Simulation summary

LiCoP2O7 (P21); r2SCAN+U; largest local moment: 3.06 μB; magnetization: 0.00 T; E(lowest non-FM order) − E(FM): -16 meV per magnetic atom
tetragonal Ti2Ga2Al3Ge (No. 115); r2SCAN; ΔHf: -0.44 eV/atom
monoclinic Ag2FeO3 (No. 5); r2SCAN; density: 6.92 g cm⁻³; energy above the convex hull of competing phases: 43 meV per atom; cohesive energy: 3.91 eV/atom; total DOS at the Fermi energy: 0.08 per eV per atom
KCuMnTe2 (P4/nmm); r2SCAN; V/N: 28.2 A^3/atom